DFT results

Compound, Symmetry, Case, Theory, Remark, Enthalpy of formation [eV/atom]
Sc4SbTe3S, Cm, -, PBEsol, -, -1.33
K2SCl6, Fm-3m, -, HSE06, -, -0.96
Sr3Ga2O6, I4/mmm, -, r²SCAN, -, -2.68
Nb4VMn5, P4/mmm, -, PET-OMat-S (machine-learned potential), -, -0.15
NaSnF2Br, P21/m, -, MS0, doubtful: it includes the strain energy of another functional's geometry, -2.04
Ti2VSe6, C2/m, -, LDA, doubtful: it includes the strain energy of another functional's geometry, -0.95
TiRhCoSn, F-43m, -, HSE06, not the ground state; doubtful: it includes the strain energy of another functional's geometry, -0.82
Sr2RuH6, Fm-3m, -, LDA, -, -0.75
Sr5Ga2Bi, I4/mcm, -, r²SCAN, -, -0.61
CaLa2Pd, Pnma, -, vdW-DF3-opt1, doubtful: it includes the strain energy of another functional's geometry, -0.39
ZrSn4S10, C2/m, "two-dimensional structure, 1-layer-thick film", r2SCAN+D3(BJ), -, -0.76
ordered Rb0.25K0.75InSbH, R3m, -, AM05, doubtful: it includes the strain energy of another functional's geometry, -0.31